Simulation summary

r2SCAN meta-GGA run on Al₂PdTi₃C (Fd3̄m) finished: bulk elastic modulus = 166 GPa